aqueous [AsO(OH)3] complex, tetrahedrally coordinated, S = 0 state
functional: ωB97M-V/SMD//B3LYP-D4 with 12 explicit outer waters
mean sum of IAO partial charges on the outer water molecules: 0.14 e

aqueous C3H7NO2, singlet, protonated at amine N; ligand, in any protonation state: β-alaninate
functional: ωB97M-V/SMD//B3LYP-D4 with 12 explicit outer waters
mean sum of IAO partial charges on the outer water molecules: -0.20 e

aqueous [Ir(OH)3(H2O)3] complex, octahedral, spin multiplicity 1
functional: ωB97M-V/SMD//B3LYP-D4 with 12 explicit outer waters
mean sum of IAO partial charges on the outer water molecules: -0.13 e

aqueous [Fe(OH)4]²⁻, tetrahedral, quintet
functional: ωB97M-V/SMD//B3LYP-D4 with 12 explicit outer waters
mean sum of IAO partial charges on the outer water molecules: -0.84 e

water-solvated anion C10H15N2O8⁻, singlet, protonated at amine N ×2 and carboxyl O; ligand, in any protonation state: ethylenediaminetetraacetate
functional: ωB97M-V/SMD//B3LYP-D4 with 12 explicit outer waters
mean sum of IAO partial charges on the outer water molecules: -0.44 e

water-solvated anion HSO3⁻, singlet, protonated at O; ligand, in any protonation state: sulfite
functional: ωB97M-V/SMD//B3LYP-D4 with 12 explicit outer waters
mean sum of IAO partial charges on the outer water molecules: -0.28 e

aqueous [Ni(OH)3(H2O)3]⁻, octahedral, triplet
functional: ωB97M-V/SMD//B3LYP-D4 with 12 explicit outer waters
mean sum of IAO partial charges on the outer water molecules: -0.46 e

aqueous C4H16N3³⁺, singlet, protonated at amine N ×3; ligand, in any protonation state: diethylenetriamine
functional: ωB97M-V/SMD//B3LYP-D4 with 12 explicit outer waters
mean sum of IAO partial charges on the outer water molecules: 0.47 e